Compound	Symmetry	Functional	Remark	Result
BaPdCdGa	R3m	PET-MAD-S 1.6 (machine-learned potential)	-	C44 16.38 GPa; Poisson's ratio from the Hill-averaged bulk and shear moduli 0.344; vL (polycrystal) 3.255 km/s; polycrystalline shear wave velocity 1.586 km/s; Debye temperature from elastic constants 178.2 K
HfNbV2N4	P3m1, #156	SevenNet-l3i5 (machine-learned potential)	doubtful: it relaxed to a cell whose proportions differ from the given one's by over 8%	C44 20.31 GPa; Poisson's ratio from the Hill-averaged bulk and shear moduli 0.410; vL (polycrystal) 6.619 km/s; polycrystalline shear wave velocity 2.590 km/s; Debye temperature from elastic constants 404.2 K
Ag2ZnGeTe4	I-4, #82	MACE-MPA-0 (machine-learned potential)	-	C44 17.86 GPa; Poisson's ratio from the Hill-averaged bulk and shear moduli 0.344; vL (polycrystal) 3.071 km/s; polycrystalline shear wave velocity 1.496 km/s; Debye temperature from elastic constants 158.1 K
HgCdSSe	P63mc, #186	GGA-PBEsol	-	C44 12.99 GPa; Poisson's ratio from the Hill-averaged bulk and shear moduli 0.374; vL (polycrystal) 3.390 km/s; polycrystalline shear wave velocity 1.522 km/s; Debye temperature from elastic constants 171.0 K
half-Heusler TaIrSn	-	HSE	-	C44 96.04 GPa; Poisson's ratio from the Hill-averaged bulk and shear moduli 0.308; vL (polycrystal) 4.830 km/s; polycrystalline shear wave velocity 2.542 km/s; Debye temperature from elastic constants 313.8 K
RbZnP	P63/mmc, #194	MACE-MPA-0 (machine-learned potential)	-	C44 14.70 GPa; Poisson's ratio from the Hill-averaged bulk and shear moduli 0.233; vL (polycrystal) 4.147 km/s; polycrystalline shear wave velocity 2.446 km/s; Debye temperature from elastic constants 267.5 K
Ni2AgSb	Fm-3m, #225	BEEF-vdW	-	C44 43.51 GPa; Poisson's ratio from the Hill-averaged bulk and shear moduli 0.395; vL (polycrystal) 4.010 km/s; polycrystalline shear wave velocity 1.669 km/s; Debye temperature from elastic constants 226.8 K
SrMn2F6	P-31m, #162	GGA-PBEsol	-	C44 33.23 GPa; largest on-site spin moment 4.351 μB; Poisson's ratio from the Hill-averaged bulk and shear moduli 0.350; vL (polycrystal) 4.989 km/s; polycrystalline shear wave velocity 2.393 km/s; Debye temperature from elastic constants 324.6 K